Calculated properties

formula  space group  system  functional  result
La2Pd2Cd  P4/mbm  neutral Pd interstitial, 30-atom cell  optB86b-vdW  average DOS within approximately ±0.4 eV of the Fermi level 0.603 states/eV per atom
NbC  -  (001) film, about 9 Å thick, with Hf for the outermost Nb  PBE  WF 3.52 eV